Computed values

formula & space group & system & functional & remark & result \\
\hline
amorphous SiO2 with 4.1 OH per nm² & - & band of the C-C stretch of CH3 bonded to C (mixed with the C-C stretch of CH2 bonded to C and Si; one mode per cell) at the reacting site before the step O-H* + O-Si(nPr)Cl2* → (O)2Si(nPr)Cl* + HCl (earlier: Si(nPr)Cl3 binds at O-H and loses Cl as HCl), 1.5 nm² cell & rev-vdW-DF2 & not checked against measurements; one small patch, and a learned potential made the glass & infrared band strength per cell for out-of-plane polarisation 0.5 km/mol \\
monoclinic HfO2 & P2_1/c & defect pair of interstitial Cu and substitutional La on the Hf site, charge +2, atom: Hf with 7 O at 2.04 to 2.21 Å and 1 Cu at 2.58 Å, 2.6 Å from the defect & r²SCAN & - & QTAIM atomic charge of Hf in the ground state 2.61 e; defect-induced change in the Bader charge on hafnium -0.05 e \\
isolated magnesium adatom on Ru(0001) at full hydrogen coverage of the fcc hollows & - & before reaction with the surface & RPBE & the same calculation in r2SCAN+rVV10 missed its lab check & E_bind vs. free atom (> 0 if bound) 0.89 eV \\